gaseous AlC6Cl2H11O in the saturated vapor over solid Al2(C6H11O)2Cl4 (C6H11O has SMILES [O-]C1CCCCC1), molecular solid, space group: P-1, formula units per primitive cell: 1 / r²SCAN-D4//rev-vdW-DF2 (remark: the same calculation in rev-vdW-DF2 missed its lab check on differences between like compounds; melting and decomposition are ignored; this method overstates metal-organics' vapor pressures, on average over tenfold) / mole fraction (at the temperature where the vapor pressure is 1 Torr) 2e-14
gaseous Ga2(NHtBu)2Cl4 in the saturated vapor over solid Ga2(NHtBu)2Cl4, P21/c molecular crystal with 2 formula units in the primitive unit cell / rev-vdW-DF2 (remark: this method missed its lab check on differences between like compounds; melting and decomposition are ignored; this method overstates metal-organics' vapor pressures, on average over tenfold; a very soft mode may overstate the entropy and pressure; this functional's sublimation energies depend on the pseudopotentials) / mole fraction (at the temperature where the vapor pressure is 1 Torr) 1
gaseous GaC8ClH19N in the saturated vapor over solid Ga2(NEt2)2(tBu)2Cl2, molecular solid, space group: P-1, formula units per primitive cell: 1 / r²SCAN-D4//rev-vdW-DF2 (remark: the same calculation in rev-vdW-DF2 missed its lab check on differences between like compounds; melting and decomposition are ignored; this method overstates metal-organics' vapor pressures, on average over tenfold; a very soft mode may overstate the entropy and pressure) / mole fraction (at the temperature where the vapor pressure is 1 Torr) 8.7e-05
gaseous Ga2(C2H7N2)2H4 in the saturated vapor over solid Ga2(C2H7N2)2H4 (C2H7N2 has SMILES CN(C)[NH-]), molecular crystal, space group Cc, 2 formula units per primitive cell / rev-vdW-DF2 (remark: this method missed its lab check on differences between like compounds; melting and decomposition are ignored; this method overstates metal-organics' vapor pressures, on average over tenfold; this functional's sublimation energies depend on the pseudopotentials) / mole fraction (at the temperature where the vapor pressure is 1 Torr) 1
gaseous Al2(NEt2)2H4 in the saturated vapor over solid Al2(NEt2)2H4, P21/c molecular crystal with 2 formula units in the primitive unit cell / rev-vdW-DF2 (remark: this method missed its lab check on differences between like compounds; melting and decomposition are ignored; this method overstates metal-organics' vapor pressures, on average over tenfold; a very soft mode may overstate the entropy and pressure; this functional's sublimation energies depend on the pseudopotentials) / mole fraction (at the temperature where the vapor pressure is 1 Torr) 1
gaseous HfI4 in the saturated vapor over solid HfI4, chain structure, C2/c, Z = 4 (primitive cell) / PBE0-D4//rev-vdW-DF2 (remark: the same calculation in rev-vdW-DF2 missed its lab check on differences between like compounds; melting and decomposition are ignored; the crystal's vibrations may need more k-points) / mole fraction (at the temperature where the vapor pressure is 1 Torr) 1
gaseous AlC9F6H16NO2 in the saturated vapor over solid Al2(C7H10F6NO2)2(Me)4 (C7H10F6NO2 has SMILES COCCNCC([O-])(C(F)(F)F)C(F)(F)F), molecular crystal, SG P21/c, 2 f.u./primitive cell, hypothetical packing modeled on the In analog / rev-vdW-DF2 (remark: this method missed its lab check on differences between like compounds; melting and decomposition are ignored; this method overstates metal-organics' vapor pressures, on average over tenfold; this functional's sublimation energies depend on the pseudopotentials) / mole fraction (at the temperature where the vapor pressure is 1 Torr) 1
gaseous ZnC10H15 in the saturated vapor over solid Zn2(C5Me5)2, P-1 molecular crystal with 2 formula units in the primitive unit cell / rev-vdW-DF2 (remark: this method missed its lab check on differences between like compounds; melting and decomposition are ignored; this method overstates metal-organics' vapor pressures, on average over tenfold; a very soft mode may overstate the entropy and pressure; this functional's sublimation energies depend on the pseudopotentials) / mole fraction (at the temperature where the vapor pressure is 1 Torr) 6.4e-12
gaseous Cu4(C3F5O2)4 in the saturated vapor over solid Cu4(C3F5O2)4 (C3F5O2 has SMILES O=C([O-])C(F)(F)C(F)(F)F), molecular crystal, SG P-1, 2 f.u./primitive cell, disordered structure treated as ordered / r²SCAN-D4//rev-vdW-DF2 (remark: the same calculation in rev-vdW-DF2 missed its lab check on differences between like compounds; melting and decomposition are ignored; this method overstates metal-organics' vapor pressures, on average over tenfold; the crystal's bond lengths may be wrong, to judge by measurements; a very soft mode may overstate the entropy and pressure) / mole fraction (at the temperature where the vapor pressure is 1 Torr) 1
gaseous Al2(C5H10N)2H4 in the saturated vapor over solid Al2(C5H10N)2H4 (C5H10N has SMILES C1CC[N-]CC1), P21/c molecular crystal with 2 formula units in the primitive unit cell / rev-vdW-DF2 (remark: this method missed its lab check on differences between like compounds; melting and decomposition are ignored; this method overstates metal-organics' vapor pressures, on average over tenfold; a very soft mode may overstate the entropy and pressure; this functional's sublimation energies depend on the pseudopotentials) / mole fraction (at the temperature where the vapor pressure is 1 Torr) 1
gaseous ZrC10H30N6Si in the saturated vapor over solid Zr2(C6H18N4Si)2(NMe2)4 (C6H18N4Si has SMILES CN(C)[Si]([N-2])(N(C)C)N(C)C), C2/c molecular crystal with 2 formula units in the primitive unit cell / r²SCAN+rVV10//rev-vdW-DF2 (remark: the same calculation in rev-vdW-DF2 missed its lab check on differences between like compounds; melting and decomposition are ignored) / mole fraction (at the temperature where the vapor pressure is 1 Torr) 1.1e-12
gaseous MoCl5 in the saturated vapor over solid Mo2Cl10, molecular crystal, space group C2/m, 3 formula units per primitive cell / PBE0-D4//rev-vdW-DF2 (remark: the same calculation in rev-vdW-DF2 missed its lab check on differences between like compounds; melting and decomposition are ignored; the crystal's vibrations may need more k-points; the crystal's electronic state is unsure) / mole fraction (at the temperature where the vapor pressure is 1 Torr) 1
gaseous Ga2(C8H18As)2(Et)4 in the saturated vapor over solid Ga2(C8H18As)2(Et)4 (C8H18As has SMILES CC(C)(C)[As-]C(C)(C)C), molecular crystal, SG P2/c, 2 f.u./primitive cell, hypothetical packing modeled on the In analog / r²SCAN+rVV10//rev-vdW-DF2 (remark: the same calculation in rev-vdW-DF2 missed its lab check on differences between like compounds; melting and decomposition are ignored) / mole fraction (at the temperature where the vapor pressure is 1 Torr) 0.78
gaseous Cu2(C10H17N2)2 in the saturated vapor over solid Cu2(C10H17N2)2 (C10H17N2 has SMILES CC1(C)CC2CC(C)(C)[N-]C2=N1), orthorhombic molecular crystal in Pbca with 4 formula units in the unit cell / r²SCAN+rVV10//rev-vdW-DF2 (remark: the same calculation in rev-vdW-DF2 missed its lab check on differences between like compounds; melting and decomposition are ignored) / mole fraction (at the temperature where the vapor pressure is 1 Torr) 1
gaseous Ga2Cl4H2 in the saturated vapor over solid Ga2Cl4H2, molecular crystal, space group C2/c, 2 formula units per primitive cell / r²SCAN+rVV10//rev-vdW-DF2 (remark: the same calculation in rev-vdW-DF2 missed its lab check on differences between like compounds; melting and decomposition are ignored; a very soft mode may overstate the entropy and pressure) / mole fraction (at the temperature where the vapor pressure is 1 Torr) 1
gaseous GaC5H12N in the saturated vapor over solid Ga2(C5H10N)2H4 (C5H10N has SMILES C1CC[N-]CC1), P21/c molecular crystal with 2 formula units in the primitive unit cell / r²SCAN+rVV10//rev-vdW-DF2 (remark: the same calculation in rev-vdW-DF2 missed its lab check on differences between like compounds; melting and decomposition are ignored) / mole fraction (at the temperature where the vapor pressure is 1 Torr) 7.9e-08
gaseous GaC9H19N2 in the saturated vapor over solid Ga2(C7H13N2)2(Me)4 (C7H13N2 has SMILES CC(C)[N-]C1=NCCC1), molecular crystal, SG P21/c, 2 f.u./primitive cell, hypothetical packing modeled on the Al analog / rev-vdW-DF2 (remark: this method missed its lab check on differences between like compounds; melting and decomposition are ignored; this method overstates metal-organics' vapor pressures, on average over tenfold; this functional's sublimation energies depend on the pseudopotentials) / mole fraction (at the temperature where the vapor pressure is 1 Torr) 1
gaseous Al2C12H38N4 in the saturated vapor over solid Al(tmeda)H3, chain structure, P21/c, Z = 4 (primitive cell) / rev-vdW-DF2 (remark: this method missed its lab check on differences between like compounds; melting and decomposition are ignored; this method overstates metal-organics' vapor pressures, on average over tenfold; this functional's sublimation energies depend on the pseudopotentials) / mole fraction (at the temperature where the vapor pressure is 1 Torr) 5.8e-06
gaseous TiC10H27N3Si in the saturated vapor over solid Ti2(C6H15NSi)2(NMe2)4 (C6H15NSi has SMILES CC(C)(C)[Si](C)(C)[N-2]), P21/c molecular crystal with 2 formula units in the primitive unit cell / PBE0-D4//rev-vdW-DF2 (remark: the same calculation in rev-vdW-DF2 missed its lab check on differences between like compounds; melting and decomposition are ignored; this method overstates metal-organics' vapor pressures, on average over tenfold) / mole fraction (at the temperature where the vapor pressure is 1 Torr) 1.6e-24
gaseous Ga2(C8H15N2)2(Et)4 in the saturated vapor over solid Ga2(C8H15N2)2(Et)4 (C8H15N2 has SMILES CCC(C)N=C1CCC[N-]1), molecular crystal, SG P21/c, 2 f.u./primitive cell, hypothetical packing modeled on the Al analog / rev-vdW-DF2 (remark: this method missed its lab check on differences between like compounds; melting and decomposition are ignored; this method overstates metal-organics' vapor pressures, on average over tenfold; this functional's sublimation energies depend on the pseudopotentials) / mole fraction (at the temperature where the vapor pressure is 1 Torr) 2e-06
gaseous GaBr3 in the saturated vapor over solid Ga2Br6, molecular crystal, space group P21/c, 2 formula units per primitive cell / rev-vdW-DF2 (remark: this method missed its lab check on differences between like compounds; melting and decomposition are ignored; a very soft mode may overstate the entropy and pressure; this functional's sublimation energies depend on the pseudopotentials) / mole fraction (at the temperature where the vapor pressure is 1 Torr) 0.34
gaseous Zn4(dmae)4(Me)4 in the saturated vapor over solid Zn4(dmae)4(Me)4, P42/n molecular crystal with 2 formula units in the primitive unit cell / rev-vdW-DF2 (remark: this method missed its lab check on differences between like compounds; melting and decomposition are ignored; this method overstates metal-organics' vapor pressures, on average over tenfold; this functional's sublimation energies depend on the pseudopotentials) / mole fraction (at the temperature where the vapor pressure is 1 Torr) 0.014
gaseous Nb2Br10 in the saturated vapor over solid Nb2Br10, molecular solid, space group: P-1, formula units per primitive cell: 1 / r²SCAN+rVV10//rev-vdW-DF2 (remark: the same calculation in rev-vdW-DF2 missed its lab check on differences between like compounds; melting and decomposition are ignored) / mole fraction (at the temperature where the vapor pressure is 1 Torr) 7.6e-06
gaseous Zr2(C6H15NSi)2(NMe2)4 in the saturated vapor over solid Zr2(C6H15NSi)2(NMe2)4 (C6H15NSi has SMILES CC(C)(C)[Si](C)(C)[N-2]), P21/c molecular crystal with 2 formula units in the primitive unit cell / r²SCAN-D4//rev-vdW-DF2 (remark: the same calculation in rev-vdW-DF2 missed its lab check on differences between like compounds; melting and decomposition are ignored; this method overstates metal-organics' vapor pressures, on average over tenfold; a very soft mode may overstate the entropy and pressure) / mole fraction (at the temperature where the vapor pressure is 1 Torr) 1